First-principles data

SrRuFeB2 (I-4m2) by DFT-LDA (remark: doubtful: it includes the strain energy of another functional's geometry) => formation energy -0.23 eV/atom
LaPdGaAl (R3m) by DFT (PBEsol) => volume 21.1 Å³/atom
Ir7Ru (P-6m2) by PET-OMAD-S (machine-learned potential) => formation energy 0.04 eV/atom
SrHfP2O8 (C2/m) by MACE-MPA-0 (machine-learned potential) => formation energy -3.05 eV/atom
Sn3Te2Se (R32) by DFT (PBEsol) => volume 29.1 Å³/atom
CsTl2BiF6 (R3) by HISS+SOC => calculated smallest direct gap 5.684 eV, hole mass (harmonic mean over directions) 2.696 m_e
CdHg2S3 (Cc) by PET-OMat-S (machine-learned potential) => bulk modulus 50 GPa
BaErB2O6 (R-3) by SevenNet-0 (machine-learned potential) => volume 14.6 Å³/atom
B3N2P (I-4m2), +0.75% biaxial strain in the (110) plane by DD-r2SCANH => calculated band gap 2.30 eV
Sc3InS6 (R3) by evGW@r2SCAN => calculated band gap 3.31 eV
V2Fe3Al (P4/mmm) by v2-sregTM => magnetic moment 0.16 μB/atom
TaIr7 (Fm-3m) by SevenNet-0 (machine-learned potential) => shear modulus (Hill average) 62.93 GPa, Young's modulus (Hill average) 177.3 GPa, elastic constant C11 381.1 GPa, elastic constant C12 295.8 GPa, elastic constant C44 81.65 GPa, Poisson's ratio (Hill average) 0.409
Hf4Ta2Nb2Si3Ge (C2) by hybrid DFT (HSE06) => volume 17.9 Å³/atom
PCl3 (phosphorus trichloride) (P63), external pressure of 1 GPa by HLE17 => calculated smallest direct gap 4.741 eV
Mg2Hg2Se3Te (P3m1), +2% (0001) biaxial strain by DFT (r2SCAN) (remark: without LO-TO splitting) => highest zone-center phonon 299 cm-1
MoWNi8 (P4/m) by DFT (PBEsol) => density 11.06 g/cm³, mean distance to the nearest neighbour 2.501 Å, lattice constant a 5.661 Å, lattice constant c 3.509 Å, mean distance from Mo to its 12 nearest neighbours 2.517 Å, mean distance from W to its 12 nearest neighbours 2.518 Å